Simulation summary

Compound; Space group; Case; Functional; Remark; DOS within ~0.4 eV of EF [states/eV per atom]
Mo2O2I7Cl; P1; -; mTASK; -; 0.355
CuSn4; Ccce; -; GGA-PBEsol; -; 0.432
In6ZnY; #123; neutral zinc-on-yttrium antisite, cell size N_atoms = 32; OFR2; -; 0.479
In4AuBa2Ge3; #115; -; BEEF-vdW; -; 0.409
delta′-NbN; #194; -; rev-vdW-DF2; -; 0.209
HfAuAl; P31m; neutral Al-on-Hf antisite, 27-atom cell; GGA-PBEsol; -; 0.396
Sc2C; #164; -; optB86b-vdW; -; 0.850
MgTiPd14; P4/mmm; neutral Mg-on-Pd antisite (site 2 of 5), 32-atom cell; r²SCAN; doubtful: the average over energy may be far from the value at the Fermi level itself, and can even change the other way; 0.921
Sr2Pd; I4/mmm; -; r²SCAN; -; 0.587
SnV5; #65; -; GGA-PBEsol; -; 0.965
orthorhombic PtSi; #62; silver incorporated on the platinum sublattice, substitution level 1/16; r2SCAN+rVV10; -; 0.245
Cu3SbSe4; I-42m; Re substituting for Cu (site 2 of 2), 1 in 12; r²SCAN; -; 0.400